Simulation summary

crystal; symmetry; system; measured; functional; heat of formation [eV atom⁻¹]
wolframite-type iron(II) tungstate; -; -; formation enthalpy -1155 kJ/mol (298 K); r2SCAN+U; -2.04
lithium nickel manganese oxide (Li3NiMn2O6); C2; -; -; r2SCAN+U; -2.01
Yb-Pt compound YbPt3; Pm-3m; -; -; GGA-PBE; -0.73
cesium sodium tin oxide (CsNaSnO3); Cmcm; -; -; r2SCAN+rVV10; -1.85
iron cobalt phosphide (FeCo2P); I-4; -; -; r²SCAN; -0.30
RbMnF5; Immm; -; -; r2SCAN+U; -2.72
Rb2CuSbCl6; Fm-3m; -; -; r2SCAN+rVV10; -1.51
AgNi2Cl7; P2/c; -; -; r²SCAN; -0.74
Cu2CdGeTe4; I-42m; -; -; r²SCAN; -0.23
thallium chromium bromide (Tl2CrBr4); Cmce; -; -; r2SCAN+U; -0.96
Heusler Fe2MnAl; Fm-3m; -; -; GGA-PBE; -0.19
KNaSeF6; P2_1/m; -; -; r²SCAN; -2.34
sodium samarium niobium oxide (Na9Sm6NbO16); P2/m; -; -; HSE; -2.63
manganese niobium oxide (MnNbO4); P-1; -; -; r2SCAN+U; -2.60
lead nickel fluoride (PbNiF4); C2/c; -; -; r2SCAN+U; -2.42
Nd-Mg compound NdMg7; P4/mmm; -; -; GGA-PBE; -0.05
Sc-Ni-Ga compound ScNiGa2; Cmcm; -; -; r²SCAN; -0.69
Ag2Fe3O2F7; P4/mmm; -; -; r2SCAN+U; -1.95
RbTlSeO3; P-3; -; -; r²SCAN; -1.23
Cs5S2Cl; P2_12_12_1; -; -; r2SCAN+rVV10; -1.52
Sc-Co-Sn compound Sc2Co2Sn; P4/mbm; -; -; r²SCAN; -0.37
strontium titanium vanadium oxide (Sr3TiVO7); I4mm; -; -; r2SCAN+U; -3.20
Sr11Re4O24; I41/a; -; -; r²SCAN; -2.70
LaLu2O4Cl; Cmcm; -; -; GGA-PBE; -3.35
ReRuSiP; Pmc2_1; -; -; r²SCAN; -0.45
CrBO3; R-3c; -; -; GGA-PBE; -2.16
MnSbSe2I; C2/m; -; -; GGA-PBE; -0.35
potassium copper zinc arsenide (K3CuZn2As3); P-62m; -; -; r2SCAN+rVV10; -0.48
francium strontium antimonide (FrSrSb); Pnma; -; -; r2SCAN+rVV10; -0.96
V2CP MAX phase; P6_3/mmc; no spin; -; r²SCAN; -0.78
lithium zinc thiophosphate; I-4; -; -; r2SCAN+rVV10; -0.79
K2AgAsSe4; Fddd; -; -; GGA-PBE; -0.58